Computed values

## an adlayer of atomic Si on Si-terminated NbSi2(10-12), 1.53 nm² cell
r2SCAN+rVV10//rev-vdW-DF2 results
remark: not checked against measurements; the surface itself rearranges
mean formation energy per adsorbate (2.0 per nm², against SiH4(g) and H2(g)): -0.41 eV
mean formation energy per adsorbate (3.9 per nm², against SiH4(g) and H2(g)): -0.37 eV
mean formation energy per adsorbate (5.9 per nm², against SiH4(g) and H2(g)): -0.34 eV

## amorphous Al2O3/bixbyite In2O3(001) heterostructure containing a near-interface N_O center with extra H, 7.2 Å into the bixbyite In2O3 from interface 1
HSE06 hybrid DFT results
remark: one site in one model; the passivant doesn't stay bonded at the defect; this method missed its lab check
isotropic N-14 hyperfine coupling of the atom with the most spin (charge state +4): 20.3 MHz

## gaseous Ca(O2CH)⁺, singlet, cation of: (formato)calcium
ωB97X-D3(BJ) results
Ca-O distance (center to ligand): 2.166 Å
O-Ca-O angle: 61 degrees

## the reaction CH3C(CH2)OH* → CH3C(CH)OH* + H* on Ru(10-15)
harmonic transition-state theory on optB88-vdW//rev-vdW-DF2 results
remark: the same calculation in rev-vdW-DF2 missed its lab check on barriers
log10 of the forward rate constant in s⁻¹ (200 °C): 7.7
log10 of the forward rate constant in s⁻¹ (300 °C): 8.6
log10 of the forward rate constant in s⁻¹ (400 °C): 9.2
log10 of the backward rate constant in s⁻¹ (300 °C, per site at unit coverages): 6.9
log10 of the reaction probability per collision from the gas (300 °C): 0.0

## w-CoO(0001) with a bridging OH density of 5.7 × 10¹⁴ cm⁻² (Co native oxide model), reaction OH* + AcOH → OAc* + H2O (AcOH = acetic acid), 1.40 nm² cell, gas at 10 Pa
transition-state theory on r2SCAN+rVV10 results
remark: not checked against measurements; an upper limit; with estimated vibrations
Arrhenius activation energy of desorption of the gaseous product (250 °C): 0.33 eV
log10 of the prefactor of desorption of the gaseous product in s⁻¹ (250 °C): 15.7
log10 of the rate constant of desorption of the gaseous product in s⁻¹ (250 °C): 12.6

## amorphous InGaZnO4 with 6.9 OH per nm², surface Ga atom (bonded to 4 O, and to N of the adsorbate; 0.8 Å below the adsorbate-free surface's top heavy atom; one of 2 alike) beside intact adsorbed ZrCp(NMe2)3, coverage 0.86 per nm²
HSE06 ΔSCF on r2SCAN+rVV10 geometries results
remark: its lab check passed, but had no case like this; one small patch, and a learned potential made the glass; the surface is metastable, as it has a lower form; its calibration, in a metal, may not carry over; at best metastable, as a reacted form is lower
core-level Ga 2p3/2 binding energy (from the vacuum level of the adsorbate-free surface, calibrated to one measured line): 1122.09 eV

## tetragonal tin monoxide, indium substitutional on tin (In_Sn), charge -1, atom: O with 3 Sn at 2.17 to 2.19 Å and 1 In at 2.39 Å, 2.4 Å from the defect
HSE06 ΔSCF on r2SCAN geometries results
remark: such values missed their lab check
core-level O 1s binding-energy shift (relative to the perfect crystal): -0.39 eV

## gas-phase reaction Ru(EtCp)Me(CO)2 + NH3 → Ru(EtCp)(NH2)(CO)2 + CH4
transition-state theory on ωB97M(2)//PBE0-D3(BJ) results
remark: not checked against measurements; the barrier from the reactants' complex may be much higher
log10 of the rate per molecule in s⁻¹ under 100 Pa of the co-reactant (200 °C): -24.6
log10 of the rate per molecule in s⁻¹ under 100 Pa of the co-reactant (300 °C): -19.8
log10 of the rate per molecule in s⁻¹ under 100 Pa of the co-reactant (400 °C): -16.4

## reaction H3PO4(g) + e⁻ → PO(OH)2(g) + OH⁺(g) + 2e⁻, parent molecule: phosphoric acid
ωB97M-V//ωB97X-D3(BJ) results
remark: not checked against measurements
thermochemical threshold energy at 0 K: 18.16 eV

## RuAl (Pm-3m), (3 -1 1) surface, unreconstructed, vicinal to Al-ended (100), second lowest-energy edge termination in PBEsol at midway chemical potentials, whose least coordinated atom is Al with 4 neighbours, with 1 more Al atom per period than the crystal and its terraces would have
DFT (PBEsol) results
remark: not checked against measurements
work function: 4.0 eV

## NH2/NH-terminated amorphous Si3N4 (4.3 NH2/nm², 4.3 NH/nm²), reaction RuO4 → RuO4* (in which the surface's Si-N bond parts) at a full inhibitor layer of butylamine (bound by BuNH2 → C4H11N*; 1.7 per nm²), 1.16 nm² cell
rev-vdW-DF2//r2SCAN+rVV10 results
remark: not checked against measurements; from a constrained structure, not a true saddle; its edge-sharing tetrahedra may be unusually reactive; one patch of a glass that a learned potential made; the adsorbed precursor is ionized, so this holds only at about one per cell; the slab has a lower form
activation barrier (from the adsorbed state): 4.18 eV

## wurtzite-type GaN with magnesium substituted on 4.17% and tin on 4.17% of the cation sites, stress-free, one quasi-random Ga44Mg2Sn2N48 cell
DFT (PBEsol) results
remark: not checked against measurements
static permittivity perpendicular to c (at fixed strain): 10.28
static permittivity along c (at fixed strain): 11.44

## Ge–H bond cleavage by F⁻ in the germanium cluster model GeH(GeH3)2–H in aqueous solution, 4 further explicit waters, etchant at 1 mol/L, direct path with no adduct
ωB97M-V/SMD//B3LYP-D4 results
remark: this method missed its lab check
electronic energy of the reactant complex relative to the separated reactants: -26.8 kJ/mol
electronic energy of the transition state relative to the separated reactants (Ge-F forms, Ge-H breaks and H transfer): 121.7 kJ/mol
electronic energy of the product complex relative to the separated reactants: 13.4 kJ/mol

## gas-phase reaction [GaBr]2 → 2 GaBr
a collision-limit estimate on CCSD(T)//PBE0-D3(BJ) results
remark: not checked against measurements
log10 of an upper bound on the high-pressure rate constant in s⁻¹ (200 °C): 9.6
log10 of an upper bound on the high-pressure rate constant in s⁻¹ (300 °C): 10.8
log10 of an upper bound on the high-pressure rate constant in s⁻¹ (400 °C): 11.6

## P + Zn system (two neutral atoms in free space), lowest electronic state found, spin-unrestricted
scalar-relativistic Hartree-Fock results
remark: unlike r2SCAN's
net number of unpaired spins (1.8 Å apart): 3
net number of unpaired spins (2 Å apart): 3

## S on the Si sublattice at the coincidence-site interface of B20 CoSi(001) and O-terminated α-quartz SiO2(0001), one solute atom per 1.54 nm², matched at 8:7 surface cells, rotated by 0°, SiO2 strained by 2.9% and 1.8%
RPBE results
remark: not checked against measurements; an idealized interface, with no sites tried inside the SiO2; the partner has distorted; the host has moments that may be an artifact; the interface was relaxed in a higher electronic state
segregation energy from a substitutional site in bulk CoSi (negative if bound) (most stable site): -1.83 eV

## reaction Si(CH3)2(N(CH3)2)* → N(CH3)2* + Si(CH3)2* on W(110)
rev-vdW-DF2 results
N-Si distance in the transition state (breaking bond): 2.84 Å
magnitude of the transition state's imaginary frequency (rigid slab): 83 cm-1
net Bader charge on the adsorbate in the transition state: -0.57 e
zero-point correction to the forward barrier: -0.08 eV

## In-Ga-O in the amorphous phase (In:Ga at. ratio 1:1), O atom (bonded to 3 In; to 4 In without the defect; 3.96 Å from the defect) at an O vacancy (charge +2; the missing O was bonded to 2 In and 1 Ga; nearest metals In at 2.1 Å, Ga at 2.5 Å, In at 2.6 Å, In at 3.2 Å and In at 3.3 Å)
r2SCAN meta-GGA results
remark: such values missed their lab check; a learned potential made the glass; includes a lasting rearrangement of the glass; the sign means little, as η is near 1
quadrupole coupling C_Q of ¹⁷O: 2.97 MHz
field-gradient asymmetry η: 0.93

## ordered In0.125Al0.875N (No. 8), interstitial molybdenum (Mo_i), an ordered alloy
HSE06 hybrid DFT results
remark: a lower state may be missing; this method missed its lab check on levels
emission width at 300 K (hole capture at charge +1): 0.56 eV

## the gas-phase reaction WCl5(OH2) → WCl5 + H2O
CCSD(T)//PBE0-D3(BJ) results
remark: spin-orbit coupling is treated only roughly
bond dissociation enthalpy at 298 K: 57.7 kJ/mol

## alpha-Ti (P63/mmc), Co on Ti's site
DFT (PBEsol) results
remark: it may have changed its form; this method missed its lab check
change in formation energy at +2% biaxial strain in the (001) plane: 47 meV

## O vacancy in the vicinity of the a-In3GaZn2O8/a-Al2O3 interface, 5.2 Å into the amorphous In3GaZn2O8 from interface 2, at a site bonded to 2 In + 2 Zn
HISS results
remark: one site in one model; one charge is only metastable; the glass itself may hold the carrier; a lower structure may be missing; the same calculation in HSE06 missed its lab check
transition level above valence band of amorphous In3GaZn2O8 (+2/+1): 3.62 eV

## gas-phase dissociative ionization e⁻ + Ru(allyl)(CO)3 → Ru(allyl)(CO)2⁺ + CO + 2 e⁻
B2GP-PLYP-D3(BJ)//ωB97X-D3(BJ) results
remark: not checked against measurements
thermochemical threshold energy at 0 K: 8.57 eV

## pyridine adsorbed on bare C54-TiSi2(001), coverage 0.64 per nm², intact
rev-vdW-DF2 results
remark: the thin slab distorts; the surface is metastable, as it has a lower form
shortest bond from adsorbate N to surface Ti: 2.28 Å

## rocksalt-structured ZnO with substitutional Mg at a cation fraction of 50%, stress-free, one quasi-random Zn24Mg24O48 cell
r2SCAN+rVV10 results
mean Bader charge of Zn: 1.32 e
mean Bader charge of Mg: 1.75 e
mean Bader charge of O: -1.53 e

## HCHO on the mixed aluminum/rhodium-terminated RhAl (110) surface
detailed balance with unit sticking on optB88-vdW//rev-vdW-DF2 results
remark: the same calculation in rev-vdW-DF2 missed its lab check on binding energies
log10 of the desorption rate constant in s⁻¹ (200 °C): 5.0
log10 of the desorption rate constant in s⁻¹ (300 °C): 7.1
log10 of the desorption rate constant in s⁻¹ (400 °C): 8.5

## conversion of adsorbed BH3 and adsorbed fluorine into adsorbed BH2 and adsorbed HF on Mo(321)
RPBE//rev-vdW-DF2 results
remark: not checked against measurements
reaction energy (each species adsorbed separately): 1.39 eV

## amorphous Al2O3 film on amorphous InGaZnO4, O atom (bonded to 2 Al at 1.70 to 1.77 Å with an angle of 133°; 2.2 Å from the defect's centre; 2.2 Å into the amorphous Al2O3 from the interface) at an O vacancy (charge 0; 0.4 Å into the amorphous Al2O3 from the interface) in a stack
PBEsol ΔSCF on HSE06 geometries results
remark: atoms' shifts narrowly missed their lab check; one small model of the interface; includes a wider rearrangement of the stack
final-state (screening) part of the O 1s shift (relative to the same atom without the defect): -0.33 eV

## 4H-silicon carbide, beryllium-oxygen pair (Be_Si–O_i), 4H polytype, charge -2, Cs symmetry, local vibrational mode: the 3rd highest of 5, mostly of atoms other than the defect's O and Be, in a phonon gap
HSE06 at r2SCAN's lattice results
remark: its lab check passed, but had no case like this
harmonic wavenumber: 701 cm-1

## cobalt disilicide (CoSi2) (No. 225), interstitial ruthenium (Ru_i)
optB86b-vdW on r2SCAN geometries results
remark: not checked against measurements
solution energy (against bulk Ru): -0.31 eV

## Si(001)-2×1 with H background coverage around the reaction site and one Ge atom just beneath that site, reaction Si2H6(g) → SiH3* + SiH3* (dissociative adsorption) at the two atoms of one dimer (bare Si and bare Si), 2.36 nm² cell
ωB97M-V//r2SCAN+rVV10 with a CCSD(T) cluster correction results
remark: r2SCAN+rVV10 missed its lab check on barriers
activation barrier (from the adsorbed state): 0.52 eV
transition-state energy (relative to the separated reactants): 0.06 eV
reverse barrier: 2.83 eV
overall barrier (largest rise from any state to a later one): 0.52 eV

## amorphous SiBCN with 8 at.% H (Si28B24N54C8H10 model), reaction B-N + NH3 → B-NH2 + H-N of one molecule with one B-N bond, lowest found in a search over such bonds
r2SCAN+rVV10 results
remark: this method missed its lab check on reaction energies; the glass is a bond-switching model; this glass's gap and easiest reactions may be those of defects
reaction energy (from the free gas and the empty glass, negative if favourable): -2.26 eV